Relaxed structures from a DFT study of perovskite SrTiO3 with 1 Ta for Ti and 1 N for O in 8 formula units; lowest arrangement found, stress-free

They can include metastable forms, forms that only their symmetry keeps from distorting, and reference structures, such as a clean host or a free molecule. Many lattices were held, and may come from another functional. Learned potentials proposed many of the starting structures, and made any amorphous part.

A crystal, started in the perovskite structure (1 N, 23 O, 8 Sr, 1 Ta and 7 Ti atoms), relaxed in PBEsol with the lattice free:
40
Lattice="7.7799 0.0022 -0.0017 0.0022 7.9032 0.002 -0.0017 0.002 7.7801" pbc="T T T"
Sr 7.778 0.08 0
O 5.976 1.945 0.01
O 1.765 1.988 0.027
O 2.212 5.873 0.033
O 5.541 5.914 0.02
O 7.752 5.892 1.686
O 3.878 1.937 1.793
Ti 1.959 2.047 1.914
Ti 5.849 2.037 1.925
O 5.795 3.925 1.949
Ti 1.993 5.983 1.946
Ti 5.875 5.981 1.885
O 1.944 3.933 1.959
O 1.909 7.869 1.952
O 5.834 7.877 1.961
O 7.758 1.972 2.109
O 3.86 5.926 2.233
Sr 7.773 0.067 3.849
Sr 3.919 0.067 3.851
O 2.095 1.985 3.879
O 5.659 1.963 3.891
Sr 0.005 3.925 3.871
Sr 3.905 3.926 3.861
O 1.629 5.886 3.874
O 6.084 5.904 3.912
O 3.896 5.818 5.567
O 7.741 1.931 5.674
N 1.971 0.015 5.849
Ti 1.976 1.95 5.803
Ti 5.859 2.047 5.811
Ta 1.943 6.004 5.829
Ti 5.844 5.985 5.786
O 5.761 7.87 5.837
O 1.849 3.933 5.85
O 5.874 3.933 5.853
O 3.889 2.042 6.004
O 7.738 5.941 6.145
Sr 3.921 0.079 7.777
Sr 0.012 3.938 7.765
Sr 3.906 3.941 7.761

A crystal, started in the perovskite structure (1 N, 23 O, 8 Sr, 1 Ta and 7 Ti atoms), relaxed in r2SCAN+rVV10 with the lattice free:
40
Lattice="7.7952 0.002 -0.0009 0.0021 7.9061 0.0004 -0.0009 0.0003 7.7956" pbc="T T T"
Sr 3.924 0.072 0.007
Sr 7.781 0.075 0.008
O 1.813 1.985 0.023
O 5.955 1.955 0.008
O 2.189 5.88 0.029
O 5.585 5.913 0.016
O 7.771 5.903 1.715
O 3.89 1.946 1.831
Ti 1.956 2.044 1.928
Ti 5.853 2.038 1.934
Ti 1.988 5.982 1.949
Ti 5.878 5.979 1.897
O 1.945 3.933 1.952
O 5.819 3.927 1.955
O 1.924 7.871 1.954
O 5.842 7.879 1.955
O 7.777 1.967 2.071
O 3.872 5.923 2.203
Sr 3.926 0.067 3.863
Sr 7.779 0.068 3.859
O 2.063 1.989 3.882
O 5.715 1.958 3.896
Sr 0 3.929 3.884
Sr 3.903 3.93 3.88
O 1.669 5.88 3.879
O 6.071 5.913 3.915
O 3.908 5.846 5.602
O 7.762 1.957 5.723
N 1.962 0.012 5.849
Ti 1.964 1.946 5.825
Ti 5.858 2.045 5.83
Ta 1.945 6.009 5.841
Ti 5.851 5.983 5.803
O 1.896 3.936 5.857
O 5.866 3.933 5.855
O 5.805 7.872 5.851
O 3.903 2.018 5.973
O 7.759 5.915 6.12
Sr 0.008 3.935 7.785
Sr 3.904 3.937 7.778

A crystal, started in the perovskite structure (1 N, 23 O, 8 Sr, 1 Ta and 7 Ti atoms), relaxed in LDA with the lattice free:
40
Lattice="7.6993 -0.0015 0.0002 -0.0015 7.8337 0.0003 0.0002 0.0002 7.7005" pbc="T T T"
Sr 3.862 0.056 0.025
Sr 7.67 0.058 0.024
O 5.949 1.941 0
O 1.73 1.985 0.013
Sr 3.85 3.88 0.008
Sr 7.684 3.883 0.011
O 2.244 5.823 0.019
O 0 5.865 1.62
O 3.85 1.945 1.74
Ti 1.916 2.004 1.931
Ti 5.766 1.996 1.927
O 1.92 3.908 1.928
O 5.773 3.901 1.915
Ti 1.902 5.907 1.921
Ti 5.757 5.906 1.949
O 1.922 7.812 1.907
O 5.77 7.818 1.92
O 7.69 1.941 2.101
O 3.848 5.863 2.209
Sr 3.86 0.059 3.831
Sr 7.669 0.061 3.835
O 5.589 1.945 3.84
O 2.108 1.964 3.826
Sr 3.842 3.883 3.844
O 1.601 5.844 3.816
O 6.067 5.861 3.838
Sr 7.684 3.886 3.851
O 3.872 5.842 5.441
O 7.676 1.981 5.582
N 1.916 0.019 5.776
Ti 1.913 1.927 5.782
Ti 5.764 2.003 5.778
O 1.931 3.902 5.752
O 5.761 3.908 5.769
Ta 1.919 5.943 5.775
Ti 5.762 5.906 5.796
O 5.776 7.811 5.765
O 3.863 1.967 5.96
O 7.668 5.824 6.084
O 5.478 5.866 7.687
